Simulation summary

With RPBE on rescaled r²SCAN geometries, we obtain for the Al_Mo–Cl_Mo defect pair in molybdenum (Mo) (Im-3m) (108-site supercell, 2.85 Å apart, on lattice sites 3.15 Å apart, sharing 4 host neighbours) (remark: the same calculation in r2SCAN missed its lab check on indium's pairs in Cu and Ag; may not be converged with the k-mesh) a binding energy (positive if they attract) of -0.029 eV. With r²SCAN, we obtain for the substitutional Si-Si pair on Ru sites in elemental ruthenium (Ru) (P63/mmc) (96-site supercell, 4.69 Å apart, on lattice sites 4.69 Å apart, sharing 2 host neighbours) (remark: this method missed its lab check on indium's pairs in Cu and Ag; the interaction reaches far, so further shells and periodic images may matter) a binding energy (positive if they attract) of 0.050 eV.